1. tetragonal ordered AcOBr0.5Cl0.5 (P4mm, no. 99), chlorine-site sulfur, 1 in 4: r²SCAN+D3(BJ)-ATM net spin moment of the cell 1 μB, largest spin moment on one atom 0.698 μB
2. orthorhombic KCoO2 (Cmme, no. 67), cobalt-site lead, 1 in 8: BLYP net spin moment of the cell 3 μB, largest spin moment on one atom 2.537 μB
3. monoclinic NaMgBO3 (C2/c, no. 15), boron-site germanium, 25% Ge: PBE+D3(BJ) net spin moment of the cell 1 μB, largest spin moment on one atom 0.532 μB
4. monoclinic LuScSi2O7 (C2, no. 5), scandium-site cadmium, 1 in 4: GGA-PBE net spin moment of the cell 1 μB, largest spin moment on one atom 0.108 μB